Computed values

Formula  Space group  Method  Calculated density [g/cc]  ΔE vs. competing phases [meV per atom]  Cohesive energy of the solid [eV atom⁻¹]
MgIn$_{2}$SnN$_{4}$  I$\bar{4}$2m  r²SCAN  6.03  19  3.89